DFT results

Crystal	Symmetry	Case	Functional	Remark	Result
formation of cyclo[CH(SiCl)CHCHCHCH]* and Cl* from cyclo[CH(SiCl2)CHCHCHCH]* on the Si termination of IrSi(011) (lattice constants b < a < c)	-	-	rev-vdW-DF2	this method missed its lab check	reaction barrier measured from the adsorbed reactant 0.40 eV
gaseous IrO2H2	-	name: dihydridodioxoiridium	ωB97M-V//ωB97X-D3(BJ)	-	energy of the optimised cation relative to the vertically ionised molecule -0.43 eV
the reactant complex of the gas-phase reaction Si(CH3)3(NHSi(CH3)3) + HOSiH2OSiH2OH → Si(CH3)3(OSiH2OSiH2OH) + Si(CH3)3(NH2)	-	singlet; second reactant: a molecular model of a pair of neighbouring silanols; surface modeled: silica	ωB97X-D3(BJ)	-	relative entropy at 298 K and 1 bar (vs. separated reactants) -198.0 J/(mol K); Hirshfeld fragment charge (first reactant) 0.09 e
single tin adatom on suspended monolayer HfS2 (1T polytype) without defects	-	-	RPBE on r2SCAN+rVV10 geometries	not checked against measurements; assumes that the spin changes freely	barrier to cross the sheet from its landing position 4.16 eV
wurtzite GaN with Sc on 8.33% of the cation sites	-	(0001) film at 0% biaxial strain, one quasi-random Ga44Sc4N48 cell, lowest unconstrained path found for polarization reversal in 48 formula units	PBEsol	not checked against measurements	activation barrier for ferroelectric switching 102.7 meV per formula unit
tetragonal NaAlGe	P4/nmm, No. 129	at the r2SCAN equilibrium geometry	r2SCAN with spin–orbit coupling	-	resistivity–mean free path product for transport along a, constant-λ approximation 76.0 ×10⁻¹⁶ Ω m²; (ρ₀λ)_c, constant mean free path 967 ×10⁻¹⁶ Ω m²; resistivity scaling figure of merit ρλ (constant-λ approximation, from orientation-averaged σ) 110 ×10⁻¹⁶ Ω m²
solid Ga2(C6H12NO)2(Me)4 (C6H12NO has SMILES CC([O-])=NC(C)(C)C)	-	molecular crystal, space group P-1, hypothetical packing copied from the Al analogue	r2SCAN+rVV10//rev-vdW-DF2	the same calculation in rev-vdW-DF2 missed its lab check on differences between like compounds; melting and decomposition are ignored; a free molecule has an imaginary mode	log₁₀(P_sat/Pa) at -25 °C -1.6; log₁₀(P_sat/Pa) at 25 °C 1.3; log₁₀(P_sat/Pa) at 75 °C 3.4; sublimation point at 1 Torr 315 K
gaseous Ga(allyl)3	-	-	PBE0-D3(BJ)	-	electric dipole moment 0.70 D; E_HOMO -6.33 eV; calculated ε_LUMO − ε_HOMO 5.67 eV; zero-point correction 550.5 kJ/mol; standard entropy S° at 298 K 497 J/(mol K); harmonic frequency of the strongest IR band 915 cm^-1